DFT results

According to r2SCAN, L12 Zr3Al (remark: not checked against measurements) has a ρλ at constant λ of 14.6 ×10⁻¹⁶ Ω m². According to optB88-vdW//r2SCAN+rVV10, the reaction benzotriazole → C6H5N3* (with its ring open) on clean Mo(110) (1.12 nm² cell) (remark: r2SCAN+rVV10 missed its lab check on barriers) has a transition-state energy relative to the adsorbed state of 0.09 eV and a transition-state level, with the zero of energy at the separated reactants of -3.40 eV. At the r2SCAN+rVV10 with HSE06 band edges level, a substitutional Ga impurity at the Al site in AlSb (with the pure elements as reservoirs) (remark: not checked against measurements) shows a defect formation energy E^f for a mid-gap Fermi level of 0.08 eV and a defect charge state q (EF at midgap) of 0.00 e. According to r2SCAN+rVV10, orthorhombic Pca2_1 ZrO2 doped with Sn on 6.25% of the cation sites, with uncompensated vacancies on 3.12% of the O sites (stress-free, one quasi-random Zr30Sn2O62 cell, uniform polarization reversal through the tetragonal structure) (remark: not checked against measurements; the tetragonal structure is distorted; the reversed state isn't stable) has a barrier to reach the tetragonal phase of 22.9 meV per formula unit. According to transition-state theory on r2SCAN+rVV10, the reaction O-H* + HfCp2Me2 → O-Hf(C5H5)2Me* + CH4 (HfCp2Me2 = bis(cyclopentadienyl)dimethylhafnium) on W native oxide, modeled as a-WO3 with 4.1 OH/nm² (1.46 nm² cell, gas at 10 Pa) (remark: this method missed its lab check on sticking probabilities; a lower path may exist; one patch of a glass that a learned potential made) has an Arrhenius parameter Ea for the rate constant from the adsorbed state at 250 °C of 0.06 eV, a log10 of the attempt frequency for reaction from the adsorbed state in s⁻¹ at 250 °C of 11.9, a log10 of the first-order rate constant for reaction of the adsorbed species, in s⁻¹, at 250 °C of 11.3, a log10(k_rev/s⁻¹) at 250 °C of -10.9 and a log10 of the reaction probability per impingement at T = 250 °C of 0.0. At the transition-state theory on optB88-vdW//r2SCAN+rVV10 level, the reaction Ru(tmm)(CO)3 → Ru(tmm)(CO)2* + CO* (Ru(tmm)(CO)3 = tricarbonyl(trimethylenemethane)ruthenium) at a full inhibitor layer of hexanethiol (bound by HexSH → C6H13S* + ½ H2; 5.7 per nm²) on clean Ru(0001) (1.57 nm² cell, gas at 10 Pa) (remark: not checked against measurements; a higher saddle may lie on the way; a spectator ligand has slipped on or left its metal; the inhibitors move aside, over an unknown barrier; the product can fall back, so it assumes a further step that takes 1 s; with estimated vibrations) shows a lg(r_net / s⁻¹) per site, competing pathways excluded, T = 150 °C of -33.2, a lg(r_net / s⁻¹) per site, competing pathways excluded, T = 250 °C of -29.6 and a lg(r_net / s⁻¹) per site, competing pathways excluded, T = 350 °C of -27.1. According to transition-state theory on rev-vdW-DF2//r2SCAN+rVV10, the reaction F* + RuO4 → RuO4F* (bound by one of its O in the place of that F) on a-SiO2 with 4.1 F/nm² (1.45 nm² cell, gas at 10 Pa) (remark: this method missed its lab check on sticking probabilities; one patch of a glass that a learned potential made; the saddle may be that of another motion; the slab has a lower form; with estimated vibrations) has a log10 of the first-order rate constant for reaction of the adsorbed species, in s⁻¹, at 250 °C of -3.5. At the r2SCAN+rVV10 level, the reaction O-H* + O-SiCl3* → (O)2SiCl2* + HCl (later ligand exchange; following O-H* + SiCl4 → O-SiCl3* + HCl; the grafted Si is bonded to one O of the surface) on a-InGaZnO4 surface, OH coverage 6.9 nm⁻² (1.16 nm² cell) (remark: may be largely strain; one patch of a glass that a learned potential made) shows a change in zero-point energy on reaction to the separated products of -0.11 eV. At the harmonic transition-state theory on r2SCAN+rVV10//rev-vdW-DF2 level, the reaction IrO(Cp)* → IrO* + (Cp)* on Ir(211) (remark: the same calculation in rev-vdW-DF2 missed its lab check on barriers; no saddle, as the path falls straight to the products) shows a log10 of the forward rate constant in s⁻¹ at 200 °C of 13.0, a log10 of the forward rate constant in s⁻¹ at 300 °C of 13.1, a log10 of the forward rate constant in s⁻¹ at 400 °C of 13.1 and a log10 of the reverse reaction rate per site in s⁻¹ at unit coverages and 300 °C of 3.9. According to r2SCAN, HfO2 in No. 14 (baddeleyite structure, axes a < b < c, β = 100°, in shear on (011) along [-100], other stresses relaxed) has a deformation energy (17.5% strain in shear) of 119.9 meV per atom. According to r2SCAN, the 48 Zn atoms in gallium zinc oxide (amorphous, 1 Ga per 2 Zn) (defect-free, quenched sample 2) (remark: not checked against measurements; a learned potential made the glass) has an average initial-state Zn 1s binding energy shift of the 43 atoms coordinated by 4 O, relative to the average over all Zn atoms of 0.02 eV and an average initial-state Zn 1s binding energy shift of the 5 atoms coordinated by 5 O, relative to the average over all Zn atoms of -0.14 eV. According to ωB97X-D3(BJ), gaseous SiCl2⁺ (doublet, cation of: silicon dichloride) has a distance from the silicon centre to a ligand chlorine atom of 1.959 Å and a Cl–Si–Cl angle of 122 deg. At the r2SCAN level, a Ni_Al substitutional defect at the Σ7 (321)[-111] symmetric tilt GB in NiAl (CsCl type) (most stable site, one antisite atom per 0.92 nm²) shows a closest Ni-Al contact of the antisite atom of 2.44 Å, a shortest Ni-Ni bond length at the antisite atom of 2.44 Å, a QTAIM charge of the Ni antisite atom of -0.57 e and an atomic volume of the Ni antisite from Voronoi tessellation of 11.7 Å^3. According to optB88-vdW//rev-vdW-DF2, the MoO2Br2 adsorbate on the Si termination of hexagonal MoSi2(10-11) (remark: the same calculation in rev-vdW-DF2 missed its lab check on binding energies) has a ΔG_ads (harmonic approximation, 200 °C, 10 Pa) of -1.96 eV, a ΔG_ads (harmonic approximation, 300 °C, 10 Pa) of -1.66 eV and a ΔG_ads (harmonic approximation, 400 °C, 10 Pa) of -1.38 eV. According to HSE06 (relaxed in HSE06), an interstitial O2 molecule in amorphous In-Zn oxide (In:Zn = 1:2) (at a site beside a void where it rests at charge 0 as a triplet O2 molecule, with O bonded to no metal, and O bonded to Zn at 2.34 Å, Zn at 2.44 Å, Fermi level at the conduction band minimum, against O2 gas) (remark: a learned potential made the glass; not checked against measurements, and a related check on crystals missed; without dispersion; one site in one model) has an energy required to form the defect in charge state -1 of 0.81 eV and an energy required to form the defect in charge state -2 of 0.54 eV. According to one-shot HSE06 on r2SCAN+rVV10 orbitals and geometries, a freestanding (100)-oriented monoclinic ZrO2 (P21/c) thin film with a thickness of 6 cation layers (with 1 × (O replaced by 2 F) on each face per 28 Å² cell) (remark: not checked against measurements; the k-mesh can miss a band edge) has an EA (bulk band edge, mean of both faces) of 4.38 eV. According to r2SCAN+rVV10, the reaction [CH3O]* + Ru(PhEt)(Et-chd) → [CH3O]Ru(PhEt)* + Et-chd (Ru(PhEt)(Et-chd) = (1-ethyl-1,4-cyclohexadiene)(ethylbenzene)ruthenium) at a full inhibitor layer of trimethoxy(propyl)silane (bound by Si(nPr)(OMe)3 → SiC5H13O2* + CH3O*; 1.7 per nm²), less one molecule per cell, on bare TiN(100) (1.78 nm² cell) (remark: not checked against measurements; the separated products may be too high) has a reaction energy between isolated reactants and isolated products of 2.17 eV. According to RPBE//r2SCAN+rVV10, the Si0.5Ge0.5(100)-(2×1) surface with one H on each dimer atom, after F has replaced 6.5 H per nm² (1.23 nm² cell) (remark: a rebuilt layer, which a real surface needn't reach; one random arrangement of the alloy; r2SCAN+rVV10 missed its lab check on level shifts) has a shift of the vacuum level from the unmodified surface, relative to the potential deep in the slab of 0.98 eV. At the LC-ωPBE-D3(BJ)/SMD//B3LYP-D4 with no outer waters level, the reaction of [Ga(H2PO4)(H2O)5]²⁺ with H2PO4⁻ in water to give [Ga(H2PO4)2(H2O)4]⁺ and H2O (ligand, in any protonation state: phosphate) (remark: the same calculation in ωB97M-V/SMD missed its lab check; the method's mean absolute error on like measurements is 8.8 log units) shows a log K for binding at 25 °C of 10.9. According to ωB97M-V//ωB97X-D3(BJ), the dissociative ionization channel Sn(allyl)(g) + e⁻ → Sn⁺(g) + allyl(g) + 2 e⁻ (remark: not checked against measurements) has a minimum energy thermochemically required for the reaction at 0 K of 9.04 eV. At the r2SCAN level, Bi on Pb's site in tetragonal PbTiO3 in P4mm shows a number of unpaired electrons (q = +1) of 0.0 and a number of unpaired electrons (q = 0) of 1. According to r2SCAN, an interstitial F atom in TiSi2 in No. 70 (most stable site without zero-point energy, F next to 1 Si and 2 Ti, host Si displaced off the lattice sites) (remark: rough, from a coarse k-mesh) has a trace of the relaxation volume tensor of 13.8 Å^3. According to r2SCAN+rVV10, the reaction Si-N + HF → Si-F + H-N of one molecule with one Si-N bond in hydrogenated amorphous silicon nitride (SiN:H) with 20% H (modelled as Si44N62H26) (at one 1.8 Å bond picked as typical, with the attacked Si bonded to 4 N, and the leaving N to 3 Si at angles of 113° and 140° to the bond, in the product) (remark: the glass is a bond-switching model; the attacked bond doesn't fully break) has a leaving-group distance d(Si–N_lg) at the attacked Si of 2.01 Å, an internuclear distance r between the attacked silicon and the fluorine of the attacking molecule of 1.69 Å, a d(F_molecule–H_transferred) of 3.25 Å and an interatomic distance between the departing N and the migrating H of 1.03 Å. At the rev-vdW-DF2 level, an ordered monolayer of the phosphonic acid C18H39O3P (R-PO(OH)2 → RPO3H* + ½ H2, R = octadecyl) on clean Au(111) (4.58 molecules per nm², 1 per cell) (remark: this kind of calculation missed its lab check; such tilts were far too large; without the herringbone reconstruction) shows an inclination of the molecular tails to the surface normal of 38 deg. At the PBE0-D3(BJ) level, gaseous Mg(vinyl)Cl shows a permanent dipole moment of 2.08 D, an energy of the highest occupied molecular orbital of -7.65 eV, a computed E_gap (HOMO-LUMO) of 6.50 eV, a zero-point correction of 111.0 kJ/mol, a S°(298 K) of 319 J/(mol K) and a strongest IR band position (harmonic) of 631 cm^-1. At the ωB97M-V//r2SCAN+rVV10 level, the reaction PH3(g) + Cl* → PH2* + HCl(g) (exchange with a surface group; the two bonds swap partners) at a surface Si atom that is rebonded to a step on Cl-covered Si(001)-2×1 with rebonded SB steps (4.73 nm² cell) (remark: not checked against measurements) shows a precursor-state adsorption energy before reaction (negative = bound) of -0.39 eV, an energy of the separated products relative to the separated reactants of 0.48 eV and a reaction energy to the adsorbed product state, referenced to the separated reactants, before desorption of 0.56 eV. At the PBEsol level, a substitutional Sb impurity at the Mg site in MgO (charge +1) shows an on-site IFC of Sb (isotropic) of 18.0 eV/Å². According to transition-state theory on optB88-vdW//r2SCAN+rVV10, HfCl4 adsorbed on a full inhibitor layer of acetylacetone (enol) (bound by Hacac + OH* → C5H7O2* + H2O; 2.8 per nm²) on OH-covered Cu2O(100) (5.6 bridging OH per nm²), a model for native Cu oxide (1.43 nm² cell, gas at 10 Pa) (remark: not checked against measurements; with estimated vibrations) has a lg θeq for molecular adsorption at 250 °C, with no reactions considered of -9.1. At the r2SCAN+rVV10 level, a neutral P atom on Si's site in H-covered 4H-SiC(11-20) (1.07 nm² cell) shows an average P-host bond distance d_avg (surface atomic layer) of 2.06 Å, a ⟨d(P–host)⟩ for P in atomic layer 2 of 1.82 Å, a mean P–host bond length with P two atomic layers below the topmost layer of 1.82 Å, a mean length of the P atom's bonds to the host (in the fourth atomic layer) of 1.81 Å, a mean length of the P atom's bonds to the host (in the fifth atomic layer) of 1.82 Å and a mean length of the P atom's bonds to the host (in the top atomic layer, without that site's H) of 1.88 Å. According to rev-vdW-DF2, the Nb_Mo-V_Se defect pair in a free-standing 2H-MoSe2 monolayer (remark: such values missed their lab check) has an ε(0/−) − Ev of 0.40 eV, an Ec − ε(0/−) of 1.09 eV, an ε(0/-1) vs. vacuum of -5.13 eV, an ε(−/2−) − Ev of 2.23 eV, an Ec − ε(−/2−) of -0.73 eV and an ε(-1/-2) vs. vacuum of -3.31 eV. According to rev-vdW-DF2, CH3NH(a) → CH2NH(a) + H(a) on CoSi(100)-Co/Si (remark: not checked against measurements) has a ΔE of reaction with adsorbates at infinite separation of 0.32 eV. At the B3LYP-D4/C-PCM level, the aqueous cleavage of the Si-O bond of Si(OH)2-O in the ring Si(OH)2O(SiH2O)2 (a cluster model of strained SiO2) by HF with H3O⁺ (3 further explicit waters, etchant at 1 mol/L, its parts already together, associative path) (remark: this method missed its lab check) shows a ΔG at 25 °C from the lower to the upper of the two points defining the ωB97M-V barrier of 62.8 kJ/mol.